Calculated properties

Within r²SCAN, AgMo2SbO8 in I-4, No. 82 is found to have a minimum Mo–O interatomic distance of 1.78 angstrom, a minimum Sb–O interatomic distance of 2.40 angstrom and a minimum Ag–O interatomic distance of 2.49 angstrom.